First-principles data

crystal, symmetry, system, functional, result
cesium cadmium oxide Cs₂Cd₂O₃, P2₁/c, -, r²SCAN, formation energy -1.24 eV/atom
HfZr5N5, C2/m, (101) surface, GGA-PBEsol, work function 2.69 eV